Computed values

* monoclinic hafnium dioxide [P2_1/c], tantalum on the hafnium site, charge 0, spin 1/2, about C1 symmetry, nucleus: O with 1 Ta at 2.14 Å and 3 Hf at 2.17 to 2.27 Å, 2.14 Å from the atom with the most spin: PBEsol on HSE06 geometries isotropic ¹⁷O hyperfine constant A_iso 2.02 MHz, b(¹⁷O) in A∥ = a + 2b -3.55 MHz, oxygen-17 quadrupole coupling constant (QCC) -1.09 MHz, Voronoi spin population of the atom 0.039 electrons
* alpha-quartz silicon dioxide, hydrogen–nitrogen complex (H_{i}–N_{O}), charge +1, spin 1/2, about C1 symmetry, nucleus: O with 2 Si at 1.58 to 1.62 Å, 2.77 Å from the atom with the most spin: r²SCAN on HSE06 geometries (remark: in a test radical the isotropic part was over 25% off the all-electron value) isotropic ¹⁷O hyperfine constant A_iso -1.24 MHz, b(¹⁷O) in A∥ = a + 2b -5.14 MHz